WC gives ZnMoF6 [R-3] a largest on-site spin moment of 1.067 μB. PET-MAD-S 1.6 (machine-learned potential) predicts that orthorhombic HfAu₄Ga [Cmmm] has a lowest optical-branch frequency at the BZ center (negative for an imaginary mode) of 32.41 cm-1. DFT (LDA) predicts that cubic MgZrIrGa [F-43m] has a reciprocal of the direction-averaged inverse hole effective mass of 0.534 m0. PBEsol+D3 predicts that CaClI [C2/m] (-3% uniaxial strain along [001]) has a volume of 31.6 Å3/atom. MACE-MPA-0 (machine-learned potential) gives hexagonal V₄N₂PAs [P-6m2] (remark: without LO-TO splitting) a highest-frequency Γ mode without LO–TO splitting of 336 cm-1. DFT-HSE06 gives MnNiO2 [Cmmm] (remark: doubtful) a magnetic moment of 1.25 Bohr magnetons per atom. DFT-HSE06 predicts that PdCuSc2 [Fm-3m] (on the lattice of PdCuAl2) has a density of states N(E) averaged over approximately E_F ± 0.2 eV of 0.414 states/eV per atom and an average v_F of 7.552 10⁵ m/s. DFT-HSE06 gives rhombohedral Al₄NP₃ [R3m] a calculated direct band gap of 1.203 eV, a reciprocal of the direction-averaged inverse hole effective mass of 0.389 m0, an isotropic shear modulus μ (Hill approximation) of 48.06 GPa, a Hill-averaged Young's modulus of 124.7 GPa, an elastic stiffness constant C11 of 159.8 GPa and an elastic stiffness constant C12 of 75.38 GPa. PET-MAD-S 1.6+D3(BJ) (machine-learned potential) predicts that orthorhombic KPbF₃ [Pmmn] has a formation energy per atom of -2.69 eV per atom. PET-MAD-S 1.6+D3(BJ) (machine-learned potential) gives orthorhombic Ca₃SeC₃ [Cmmm] a volume of 20.7 Å3/atom. DFT-HSE06 predicts that tetragonal Ti₂ZrNi₄Sb₄ [I-42m] (strained +3% in shear between [100] and [001]) has a calculated energy band gap of 0.93 eV. DD-r2SCANH predicts that thortveitite (Sc2Si2O7) [C2/m] has a calculated energy band gap of 8.09 eV.